Simulation summary

Crystal & Space group & Functional & Remark & Result \\
\hline
LiZnP & F-43m & NEVPT2 & - & ligand-field excitation energy to the ⁴T_1(F) state of cobalt(II) 0.83 eV; d–d excitation energy to the ⁴T_1(P) state of Co(II) 2.30 eV \\
ordered W$_{0.5}$Mo$_{0.5}$(111) surface & Cmmm & r2SCAN & - & surface energy σ 3.28 J m-2 \\
Rb$_{2}$Pd$_{3}$S$_{4}$ & Fmmm & r2SCANh & - & theoretical E$_{g}$^dir 2.16 eV; theoretical E$_{g}$^SOC 2.04 eV; theoretical density 4.58 g/cm³; ΔE vs. competing phases -72 meV/atom \\
Sr$_{4}$In & Pbcm & r2SCAN & - & cell volume per atom 48.1 Å³ per atom \\
Nb$_{3}$IrAl$_{2}$ & P6/mmm & r2SCAN & - & theoretical bandgap 0.00 eV \\
Ge$_{5}$NbOF$_{15}$ & P1 & r2SCAN+rVV10 & - & theoretical density 4.16 g/cm³; ΔE vs. competing phases 4 meV/atom; cohesive energy (E$_{coh}$) 4.53 eV atom⁻¹ \\
Mn$_{2}$Os$_{3}$Si & P$\bar{6}$2m & r2SCAN & - & net magnetic moment μ 0.00 μ_B/atom \\
GdBi$_{23}$Se$_{30}$S$_{6}$ & Cm & r2SCAN+rVV10 & the magnetic order is undecided & net magnetic moment μ 0.12 μ_B/atom \\
Na$_{6}$LiAl$_{3}$Ge$_{2}$O$_{12}$ & P1 & r2SCAN & - & bulk modulus K 70 GPa \\
Ba$_{24}$Co$_{7}$O$_{36}$(NO$_{4}$) & P$\bar{4}$m2 & r2SCAN+U & the magnetic order is undecided & maximum local moment m$_{max}$ 2.95 μ_B; μ$_{0M}$ 0.06 T; E(lowest non-FM order) − E(FM) -2 meV per magnetic atom \\
GdSn$_{22}$TaO$_{48}$ & Cmm2 & r2SCANh & - & cell volume per atom 12.1 Å³ per atom \\
SrCe$_{2}$O$_{4}$ & I$\bar{4}$2d & r2SCAN & - & bulk modulus K 107 GPa \\